First-principles data

With ωB97X-D3(BJ), we obtain for the gas-phase abstraction Mo(N(CH3)2)4 + OH → Mo(CH3NCH2)(N(CH3)2)3 + H2O a reacting C-H bond length in reactant 1 of 1.10 Å, a Mayer bond order of the first reactant's reacting carbon–hydrogen bond of 0.95, a Hirshfeld charge of Mo in the first reactant of 0.64 e and a Hirshfeld (stockholder) charge on the carbon atom at the site of reaction in the first reactant of -0.08 e. With HSE06 on r²SCAN geometries, we obtain for SiGe (F-43m) at a substitutional B doping level of 8.7×10²⁰ cm⁻³ (Ge-site dopant fraction x = 3.7%) (ordered alloy, periodic array of neutral dopants, at the undoped r2SCAN lattice, no spin-orbit coupling) (remark: not checked against measurements) a doping-induced valence band edge shift (aligned at the host cores) of 0.104 eV, a remaining spectral weight at the top of the valence band of 99 %, a projection of the VBM state onto B of 1.7 %, an EC(doped) − EC(undoped) with the host cores aligned of 0.045 eV, an unfolded weight at the conduction band edge Ec of 98 % and a B contribution to the conduction band minimum of 0.5 %. With scalar-relativistic r²SCAN, we obtain for a neutral Li atom interacting with a neutral Ca atom in vacuum (lowest electronic state found, spin-unrestricted) a twice the total spin projection (2S_z) at 0.07 Å of 5, a twice the total spin projection (2S_z) at 0.1 Å of 5, a twice the total spin projection (2S_z) at 0.125 Å of 3, a twice the total spin projection (2S_z) at 0.15 Å of 3, a twice the total spin projection (2S_z) at 0.2 Å of 3 and a twice the total spin projection (2S_z) at 0.25 Å of 3. With a collision-limit estimate on PBE0-D3(BJ), we obtain for the gas-phase reaction Ga(nPr)3 → Ga(nPr)2 + nPr (remark: not checked against measurements) a log10 of an upper bound on the high-pressure rate constant in s⁻¹ at 200 °C of -10.5, a log10 of an upper bound on the high-pressure rate constant in s⁻¹ at 300 °C of -4.9 and a log10 of an upper bound on the high-pressure rate constant in s⁻¹ at 400 °C of -1.1.